revTPSS gives intermetallic MoRh [P4/mmm] a density of states within about 0.4 eV of the Fermi energy of 0.639 states/eV per atom.